Computed values

Formula  Space group  System  Theory  Remark  Result
Rb2MgH4  I4/mmm  wavelength: 248, thickness: 2000, diameter: 50, bias: 3, gap: HSE06, bands: semilocal, shift: 0.27  AMSET (on r²SCAN's bands)  with an input set by hand  mobility of electrons in the photodiode 268.4 cm²/(V s); mobility of holes in the photodiode 27.2 cm²/(V s)
PbSn3O8  P2  wavelength: 355, thickness: 2000, diameter: 50, bias: 3, gap: HSE06, bands: semilocal, hole mobility: 12.7  AMSET (on r²SCAN's bands)  with an input set by hand  mobility of electrons in the photodiode 327.5 cm²/(V s)
Li2AuAlAs2  I-42d  wavelength: 780, thickness: 2500, diameter: 30, bias: 5, gap: HSE06, bands: semilocal  AMSET (on r²SCAN's bands)  -  mobility of electrons in the photodiode 1004.5 cm²/(V s); mobility of holes in the photodiode 123.8 cm²/(V s)
CdSe  Pa-3  wavelength: 630, thickness: 500, diameter: 5, bias: 0, gap: HSE06, bands: semilocal  AMSET (on r²SCAN's bands)  -  mobility of electrons in the photodiode 910.5 cm²/(V s); mobility of holes in the photodiode 24.1 cm²/(V s)
CsGeCl3  P21/c  -  AMSET (on r²SCAN's bands)  -  mobility of electrons in the photodiode 6.9 cm²/(V s); mobility of holes in the photodiode 2.5 cm²/(V s)
cubic Y2O3  Ia-3  wavelength: 193, thickness: 2000, diameter: 50, bias: 3, gap: HSE06, bands: semilocal  AMSET (on r²SCAN's bands)  -  mobility of electrons in the photodiode 88.9 cm²/(V s); mobility of holes in the photodiode 18.6 cm²/(V s)
K2UO4  I4/mmm  -  AMSET (on r²SCAN's bands)  -  mobility of electrons in the photodiode 0.8 cm²/(V s); mobility of holes in the photodiode 3.9 cm²/(V s)
Sc3InO6  Ibca  wavelength: 193, thickness: 1200, diameter: 40, bias: 3, gap: HSE06, bands: semilocal  AMSET (on r²SCAN's bands)  -  mobility of electrons in the photodiode 136.7 cm²/(V s); mobility of holes in the photodiode 7.3 cm²/(V s)